Simulation summary

r2SCAN+rVV10 gives the oxygen vacancy near the interface between a HfO2/SiO2 stack and Si0.75Ge0.25(001) strained to the silicon lattice (2.6 Å into the amorphous SiO2 from interface 1, the upper (001) face of Si0.75Ge0.25 against SiO2, total charge 0, reaction: among the atoms of Si-Si + H2O, a step that breaks Si-H and O-H and forms Si-H and O-H) (remark: one path at one site in one model; a more direct path may be much lower; not checked against measurements) a forward activation energy of 2.99 eV and a reverse barrier of 2.97 eV.

PBEsol with spin–orbit coupling + Landauer transport predicts that the Cu-doped Σ5 (310)[001] symmetric tilt grain boundary in bcc W (sitting substitutionally on W positions, solute excess counted as 1.26 solute atoms per nm²) (remark: the same calculation in r2SCAN missed its lab check on pure metals' clean boundaries; may not be converged) has an additional specific resistance due to the solute of 0.19 fΩ m², a specific resistance of 1.43 fΩ m², a ⟨R⟩, average electron reflection probability of 53.6 % and a Landauer conductance per unit cross-sectional area of 0.3745 ×10¹⁵ S/m².

rev-vdW-DF2 on r2SCAN+rVV10 geometries predicts that the reaction Si-N + HBr → Si-Br + H-N of one molecule with one Si-N bond in amorphous phase of Hf2Si2O5N2 (lowest value found among bonds of this type) (remark: barely checked against measurements; a learned potential made the glass; probably about 0.2 eV too low, to judge by coupled cluster on molecules; the search is unsure in glasses with a metal; the molecule may have easier ways to react; the attacked bond doesn't fully break; a higher saddle may lie on the way) has an energy of the transition state with respect to the separated reactants (free molecule and glass) of 1.89 eV.

rev-vdW-DF2 predicts that an ordered monolayer of the aminosilane C16H37NSi (O-H* + R-SiMe2(NMe2) → O-SiMe2R* + HNMe2, R = dodecyl) on hydroxylated monoclinic HfO2(-111), with 2.3 terminal OH and 2.3 bridging OH per nm² (2.29 molecules per nm², 1 per cell) (remark: this kind of calculation missed its lab check; such tilts were far too large) has a polar angle of the tail axis measured from the substrate normal of 66 °.

ωB97M-V/SMD//B3LYP-D4 with 12 explicit outer waters plus a DLPNO-CCSD(T) correction found without them gives the aqueous equilibrium [As(HPO4)(OH)4]⁻ ⇌ [AsO2(HPO4)(OH)]²⁻ + H2O + H⁺ (ligand, in any protonation state: phosphate) (remark: the same calculation in ωB97M-V/SMD missed its lab check; the method's mean absolute error on like measurements is 1.9 log units) an acid ionization constant (pK_a) at 25 °C of -3.2.

rev-vdW-DF2 gives the dissociation of adsorbed CH3NH into adsorbed CH3N and H on Pt(111) a N-H bond length in the transition state (breaking bond) of 1.46 angstrom, a ν‡ (magnitude of the imaginary frequency, fixed slab) of 1100 1/cm, a net QTAIM charge on the adsorbate in the transition state of -0.18 e and an E_ZPE(TS) − E_ZPE(IS) of -0.18 eV.

PBEsol on rescaled r2SCAN geometries gives C trapped at a vacancy of N in V2N (P-31m) (the lowest of the inequivalent N sites, C next to 6 V, including the vacancy's formation, C taken from CH4 with release of H2, removed N referred to the pure element) (remark: not checked against measurements) a solution energy E_sol excluding zero-point energy of 2.90 eV and a dissolution energy with r2SCAN zero-point correction of 2.37 eV.

RPBE predicts that Ni replacing Cu at the (112)[1-10] STGB in θ-CuAl2 (Γ = 1/0.83 atoms/nm²) (remark: not checked against measurements; the fracture surfaces are metastable) has a solute-induced change in the work of separation per solute atom in the Rice-Wang model, lowest-energy site on either fracture surface (negative = embrittling) of 0.38 eV.

r2SCAN with semicore states gives an In atom (bonded to 6 O at 2.09 to 2.35 Å) in amorphous InGaZnO_x (In/Ga/Zn molar ratio 5/1/3) (quenched sample no. 6, free of defects) (remark: such values missed their lab check, which had only other elements; a learned potential made the glass) a ¹¹⁵In quadrupole coupling C_Q (eQV_zz/h) of -256 MHz.

PBEsol on HSE06 geometries predicts that F on O's site next to W on Hf's site in HfZrO4 (Pc) (polar orthorhombic phase, Hf and Zr in alternate (001) planes, charge +1, spin 1, on the O site with 2 Hf and 1 Zr at a mean 2.11 Å, about C1 symmetry, nucleus: O with 1 W at 2.07 Å, 2 Zr at 2.15 to 2.28 Å and 1 Hf at 2.23 Å, 2.07 Å from the atom with the most spin) has an a_iso(¹⁷O) of 1.77 MHz, a ¹⁷O anisotropic HFCC A_aniso (A∥ = A_iso + 2A_aniso) of 2.02 MHz and a local spin population from Voronoi analysis of 0.071 electrons.

BEEF-vdW on rev-vdW-DF2 geometries gives an ordered monolayer of the sulfonic acid C4H10O3S (R-SO3H → RSO3* + ½ H2, R = butyl) on Al(111) (clean surface) (remark: not checked against measurements; a thicker slab binds a little more weakly; a small difference, which magnifies errors) a grafting energy per additional molecule between grafting densities of 3.63 and 4.15 nm⁻² (negative = favourable) of -1.9 eV and a grafting energy per additional molecule between grafting densities of 4.15 and 4.84 nm⁻² (negative = favourable) of -0.7 eV.

r2SCAN+rVV10//rev-vdW-DF2 gives adsorbed CH3N(CH)CH2 on Al/Ru-terminated RuAl(110) (remark: the same calculation in rev-vdW-DF2 missed its lab check; the slab's lower magnetic state isn't used) a reaction energy to form it from the gases CH4, NH3 and H2 of 3.18 eV.

PBEsol on HSE06 geometries gives the Cd_Ga–Cd_Ga pair in alpha-gallium nitride (charge +1, spin 3/2, about C1 symmetry, nucleus: Cd with 4 N at 2.12 to 2.23 Å, part of the defect, 2.17 Å from the atom with the most spin) (remark: the isotropic part lacks core polarization) a ¹¹¹Cd isotropic hyperfine coupling constant of 89.0 MHz and an axial part (A∥ − a_iso)/2 of the cadmium-111 hyperfine interaction of 4.17 MHz.

HSE06 gives a Si vacancy near the interface of ZrO2/SiO2 on Si(001) (1.7 Å into the Si from interface 1, the upper (001) face of Si against SiO2, at a site bonded to 4 Si) (remark: one site in one model; one charge is only metastable; a nearby site is lower; a lower state of another sort isn't counted; includes a wider rearrangement of the stack; not converged with the cell's size; this method missed its lab check) a vertical trap level ET − EV(Si) for charge -2 → -1 of 0.99 eV, a lattice relaxation energy following the vertical -2 → -1 transition of 0.19 eV and a configuration coordinate displacement ΔQ for the -1/-2 transition of 2.1 amu^½ Å.

r2SCAN predicts that an O atom (neighbours Zn at 1.95 Å (which has 4 O), Zn at 1.99 Å (3 O), In at 2.11 Å (5 O), In at 2.34 Å (6 O); 2.7 Å from the defect) at an O vacancy holding two H (charge 0; as two H on metals; the missing O was bonded to 1 In and 3 Zn; nearest metals Zn at 1.9 Å, Zn at 2.0 Å, In at 2.1 Å, Zn at 2.7 Å and Zn at 2.9 Å) in amorphous oxide of In and Zn in the atomic ratio 1:2 (remark: not checked against measurements; a learned potential made the glass; with the core hole its sign may differ) has a ΔEB(O 1s, initial state) with respect to the pristine-film O average of 0.63 eV and an initial-state chemical shift of the O 1s XPS binding energy from the same atom's defect-free value of 0.53 eV.

r2SCAN predicts that the V_Zr–F complex in orthorhombic zirconium disilicide (Cmcm) (F coordination: 1 Si, host Si off-site) has a lowest of the three local vibrational mode energies of F (host atoms fixed) of 32 meV, a F vibrational energy ħω (middle of three modes, frozen host lattice) of 35 meV and a highest of the three localised-mode energies of fluorine (frozen host) of 66 meV.